Simulation summary

2H-MoS<sub>2</sub> (space group No. 194), Ar<sub>i</sub>, Δμ<sub>i</sub> = 0 for all elements, relative to the elemental phases
functional: r2SCAN+rVV10 with HSE06 band edges
remark: a lower state may be missing; not converged with the cell's size; not checked against measurements
formation energy ΔE<sub>f</sub> with the Fermi level at the center of the bandgap: 3.85 eV
q minimizing the formation energy E<sub>f</sub>(q) at E<sub>F</sub> = E<sub>g</sub>/2 above the VBM: 0.00 e

diamond-cubic Ge (space group Fd-3m), Sr on Ge's site, with the pure elements as reservoirs
functional: rev-vdW-DF2 with HSE06 band edges
remark: an unsure finite-size correction; not converged with the cell's size; not checked against measurements
formation energy ΔE<sub>f</sub> with the Fermi level at the center of the bandgap: 1.34 eV
q minimizing the formation energy E<sub>f</sub>(q) at E<sub>F</sub> = E<sub>g</sub>/2 above the VBM: -2 e

hawleyite (CdS), Er<sub>Cd</sub>, Δμ<sub>i</sub> = 0 for all elements, relative to the elemental phases
functional: r2SCAN with HSE06 band edges
remark: the guest's 4f shell is frozen; not checked against measurements
formation energy ΔE<sub>f</sub> with the Fermi level at the center of the bandgap: -3.39 eV
q minimizing the formation energy E<sub>f</sub>(q) at E<sub>F</sub> = E<sub>g</sub>/2 above the VBM: 1 e

beta-Si3N4 (space group P63/m), Nb on Si's site, with the pure elements as reservoirs
functional: r2SCAN with HSE06 band edges
remark: not checked against measurements
formation energy ΔE<sub>f</sub> with the Fermi level at the center of the bandgap: 2.81 eV
q minimizing the formation energy E<sub>f</sub>(q) at E<sub>F</sub> = E<sub>g</sub>/2 above the VBM: 0.00 e

sinoite (Si<sub>2</sub>ON<sub>2</sub>), Zr<sub>Si</sub>, Δμ<sub>i</sub> = 0 for all elements, relative to the elemental phases
functional: rev-vdW-DF2 with HSE06 band edges
remark: not converged with the cell's size; not checked against measurements
formation energy ΔE<sub>f</sub> with the Fermi level at the center of the bandgap: 0.58 eV
q minimizing the formation energy E<sub>f</sub>(q) at E<sub>F</sub> = E<sub>g</sub>/2 above the VBM: 0.00 e

α-Ga<sub>2</sub>O<sub>3</sub> (space group No. 167), Gd<sub>Ga</sub>, Δμ<sub>i</sub> = 0 for all elements, relative to the elemental phases
functional: r2SCAN with HSE06 band edges
remark: the guest's 4f shell is frozen; not checked against measurements
formation energy ΔE<sub>f</sub> with the Fermi level at the center of the bandgap: -2.56 eV
q minimizing the formation energy E<sub>f</sub>(q) at E<sub>F</sub> = E<sub>g</sub>/2 above the VBM: 0.00 e

diamond cubic Si (space group Fd-3m), I on Si's site, with the pure elements as reservoirs
functional: HSE06 hybrid DFT
remark: not checked against measurements
formation energy ΔE<sub>f</sub> with the Fermi level at the center of the bandgap: 3.77 eV
q minimizing the formation energy E<sub>f</sub>(q) at E<sub>F</sub> = E<sub>g</sub>/2 above the VBM: 1 e
ΔE<sub>f</sub>(q = +2) with the Fermi energy at the VBM: 2.79 eV
ΔE<sub>f</sub>(q = +1) with the Fermi energy at the VBM: 3.20 eV
ΔE<sub>f</sub>(q = 0) with the Fermi energy at the VBM: 4.19 eV

monoclinic ZrO2 (space group P21/c), interstitial Mg, with the pure elements as reservoirs
functional: HSE06 hybrid DFT
remark: a lower state may be missing; not checked against measurements
formation energy ΔE<sub>f</sub> with the Fermi level at the center of the bandgap: -0.89 eV
q minimizing the formation energy E<sub>f</sub>(q) at E<sub>F</sub> = E<sub>g</sub>/2 above the VBM: 2 e
ΔE<sub>f</sub>(q = +2) with the Fermi energy at the VBM: -6.16 eV
ΔE<sub>f</sub>(q = +1) with the Fermi energy at the VBM: -1.41 eV
ΔE<sub>f</sub>(q = 0) with the Fermi energy at the VBM: 3.38 eV

4H-SiC, Ta<sub>C</sub>, at the 2a Wyckoff position, CN = 4 (Si), d<sub>avg</sub> = 1.89 Å, Δμ<sub>i</sub> = 0 for all exchanged species, referenced to the pure elements
functional: rev-vdW-DF2 with HSE06 band edges
remark: not converged with the cell's size; not checked against measurements
formation energy ΔE<sub>f</sub> with the Fermi level at the center of the bandgap: 8.52 eV
q minimizing the formation energy E<sub>f</sub>(q) at E<sub>F</sub> = E<sub>g</sub>/2 above the VBM: 1 e

quartz (SiO<sub>2</sub>) (space group No. 154), Nb<sub>Si</sub>, Δμ<sub>i</sub> = 0 for all elements, relative to the elemental phases
functional: r2SCAN with HSE06 band edges
remark: not converged with the cell's size; not checked against measurements
formation energy ΔE<sub>f</sub> with the Fermi level at the center of the bandgap: 1.74 eV
q minimizing the formation energy E<sub>f</sub>(q) at E<sub>F</sub> = E<sub>g</sub>/2 above the VBM: 1 e

rutile SnO<sub>2</sub> (space group No. 136), B<sub>O</sub>, Δμ<sub>i</sub> = 0 for all elements, relative to the elemental phases
functional: HSE06 hybrid DFT
remark: an unsure finite-size correction; not checked against measurements
formation energy ΔE<sub>f</sub> with the Fermi level at the center of the bandgap: -0.10 eV
q minimizing the formation energy E<sub>f</sub>(q) at E<sub>F</sub> = E<sub>g</sub>/2 above the VBM: 5 e
ΔE<sub>f</sub>(q = +5) with the Fermi energy at the VBM: -7.25 eV

ZB InAs, Pb<sub>In</sub>, Δμ<sub>i</sub> = 0 for all elements, relative to the elemental phases
functional: r2SCAN+rVV10 with HSE06 band edges
remark: not checked against measurements
formation energy ΔE<sub>f</sub> with the Fermi level at the center of the bandgap: 0.84 eV
q minimizing the formation energy E<sub>f</sub>(q) at E<sub>F</sub> = E<sub>g</sub>/2 above the VBM: 1 e